Task: estimate the r2SCAN result for defect complex of an oxygen vacancy and an added hydrogen atom near the a-Al2O3/a-SiO2 heterointerface (in the amorphous Al2O3, 2.6 Å away from interface 1) (remark: one site in one model; a metastable level in HSE06; the glass itself may hold the carrier; includes a wider rearrangement of the stack; the same calculation in HSE06 missed its lab check).
Answer: trap energy ET − EV for the +1/0 transition, with respect to the a-Al2O3 valence band 4.12 eV

Task: estimate the HSE06 result for gallium interstitial close to the amorphous Al2O3/amorphous InGa3Zn2O8 interface (1.3 Å into the amorphous InGa3Zn2O8 from interface 1, bonded to 4 O at charge +3, bonded to 1 Ga + 3 O at charge +1) (remark: one site in one model; one charge is only metastable; includes a wider rearrangement of the stack; the defect moves or rebonds away from this site; not converged with the cell's size; an unsure charge correction; this method missed its lab check).
Answer: trap energy ET − EV for the +3/+1 transition, with respect to the a-Al2O3 valence band 3.17 eV and EC − Et (+3/+1, a-Al2O3) 2.27 eV